{"compound": "orthorhombic BeZnTe2", "space_group": "No. 31", "system": "Te-on-Zn antisite defect, optimal growth conditions for forming the defect", "method": "r²SCAN+rVV10 with HSE06 band edges", "formation energy with Fermi level in mid gap [eV]": 2.10}
{"compound": "monoclinic Tc3Se4I", "space_group": "No. 14", "system": "missing Tc atom, 4e site (0.04, 0.06, 0.66)", "method": "r²SCAN+rVV10 with HSE06 band edges", "remark": "further charges may be stable", "zero phonon line (hole capture at charge -1) [eV]": 0.81, "relaxation energy (hole capture at charge -1) [eV]": 0.09, "mean phonon energy (hole capture at charge -1) [meV]": 24, "lower bound on the Huang Rhys factor (hole capture at charge -1)": 3.9, "classical barrier to nonradiative capture (hole capture at charge -1) [eV]": 1.39, "emission peak if radiative (hole capture at charge -1) [eV]": 0.71}
{"compound": "quartz (SiO2)", "space_group": "No. 154", "system": "Cu–N complex (Cu(i)–N(O))", "method": "hybrid DFT (HSE06)", "remark": "the host may rearrange around N_O–Cu_i(-2)", "net spin moment (charge -2) [μB]": 0}
{"compound": "monoclinic Al23Ni6Ce4(2 0 -1) slab", "space_group": "No. 12", "system": "Al-terminated, with Al and Al beneath", "method": "DFT (r2SCAN)", "work function [eV]": 4.21}
{"compound": "monoclinic Zn2Ge2AsP3(1 0 0) slab", "space_group": "No. 5", "system": "terminated by half a layer of P, with ZnGe beneath", "method": "DFT (r2SCAN)", "outer atoms move out from slab middle (P) [Å]": 0.07}
{"compound": "Mg5Pt4Au", "space_group": "P4/mmm", "system": "(100) surface, ending in Pt (out of Pt4Au) over 3 Mg (out of 5 Mg) and Pt4Au", "method": "DFT (r2SCAN)", "work function [eV]": 3.95}
{"compound": "rhombohedral Bi2Se2S", "space_group": "No. 166", "method": "r²SCAN+rVV10", "energy above hull [meV/atom]": 0.0, "cohesive energy [eV/atom]": 3.16, "density [g/cm³]": 7.20, "formation energy with spin-orbit coupling [eV/atom]": -0.337}
{"compound": "La3FeGaS7", "space_group": "P63", "system": "(10-10) surface, ending in half a plane of Fe over 2 S", "method": "DFT (r2SCAN)", "surface energy [J/m2]": 0.65}